{"compound": "Al3GaGe2W3 (001) surface", "space_group": "#5", "system": "13.3-Å-thick slab", "method": "optPBE-vdW", "remark": "doubtful: it includes the strain energy of another functional's geometry", "surface energy σ [J m⁻²]": 1.93}
{"compound": "Ti4N3", "space_group": "I4/mmm", "system": "(100) surface, 10.4 Å film", "method": "r²SCAN+D3(BJ)", "surface energy σ [J m⁻²]": 2.10}
{"compound": "AlMoTi2 (110) surface", "space_group": "#123", "system": "9.1-Å-thick slab", "method": "PBEsol", "surface energy σ [J m⁻²]": 2.31}
{"compound": "GeMnNi (001) surface", "space_group": "#62", "system": "14.0-Å-thick slab", "method": "r2SCAN", "surface energy σ [J m⁻²]": 1.71}
{"compound": "CaNi4Si6 (001) surface", "space_group": "#121", "system": "8.4-Å-thick slab", "method": "r2SCAN", "surface energy σ [J m⁻²]": 1.10}
{"compound": "FeIr2Pd (11-20) surface", "space_group": "#160", "system": "4.0-Å-thick slab", "method": "PBEsol", "surface energy σ [J m⁻²]": 2.79}
{"compound": "La2Sb (101) surface", "space_group": "#129", "system": "8.2-Å-thick slab", "method": "PBEsol", "surface energy σ [J m⁻²]": 1.02}
{"compound": "Ge3Si2C", "space_group": "P3m1", "system": "(11-20) surface, 3.7 Å film", "method": "PBEsol", "surface energy σ [J m⁻²]": 0.74}